DFT results

Formula, Symmetry, Case, Theory, Remark, Result
BaBiS2F, P4/nmm, "(100) surface, 10.3 Å film", PBEsol, -, E_vac − E_VBM 4.53 eV
cubic perovskite SrTiO3, -, "point defect Zr_Sr, 1-in-8 replacement", r2SCAN, doubtful: the cell's symmetry or starting geometry may have kept it from a lower structure, a-axis length 3.895 Å; mean distance between the dopant and its 12 nearest neighbours 2.634 Å; volume change per atom -0.883 %
beta-AgGaO2 (100), -, 10.9 Å thick, LDA, -, CBM depth below vacuum 5.60 eV
ordered Ba0.75Sr0.25CaSn, Pm, -, PBEsol, doubtful: the gap is so narrow that the bands may be inverted, conduction-band effective mass 0.16 m0